{"compound": "S3Sb2", "system": "two-dimensional crystal, -1.6% uniaxial strain along a shortest lattice vector", "method": "BLYP", "ionization potential [eV]": 5.65}
{"compound": "Br4In2NbP4Ta", "system": "two-dimensional crystal", "method": "r2SCAN", "remark": "doubtful", "ionization potential [eV]": 6.11}
{"compound": "Sb2Ge3O9", "system": "sheet, +0.5% uniaxial strain in its plane, at right angles to a shortest lattice vector", "method": "LAK", "ionization potential [eV]": 6.66}
{"compound": "Bi2SeTe2", "system": "sheet", "method": "LDA", "ionization potential [eV]": 5.54}
{"compound": "HfSSe", "system": "two-dimensional crystal", "method": "r2SCAN", "remark": "doubtful", "ionization potential [eV]": 5.90}
{"compound": "SeTeW", "system": "two-dimensional crystal, +0.5% uniaxial strain along a shortest lattice vector", "method": "HSE06@PBE", "ionization potential [eV]": 4.94}
{"compound": "Te2W", "system": "two-dimensional crystal", "method": "HSE06", "ionization potential [eV]": 4.99}
{"compound": "Sb2Se2Te", "system": "two-dimensional crystal, +0.8% biaxial strain in its plane", "method": "LDA", "remark": "doubtful", "ionization potential [eV]": 5.65}
{"compound": "Sb2Te3", "system": "two-dimensional crystal, +6% biaxial strain in its plane", "method": "r2SCAN+D3(BJ)", "ionization potential [eV]": 5.42}
{"compound": "In2TeSe", "system": "sheet, +1.5% biaxial strain in its plane", "method": "HSEsol", "remark": "doubtful: the step to a band edge, which was taken from another method's bands, may not hold here", "ionization potential [eV]": 5.93}
{"compound": "In2Sc2SeTe5", "system": "two-dimensional crystal", "method": "PBEsol", "remark": "doubtful", "ionization potential [eV]": 5.49}
{"compound": "Bi2MnTe4", "system": "two-dimensional crystal", "method": "TPSS", "ionization potential [eV]": 4.87}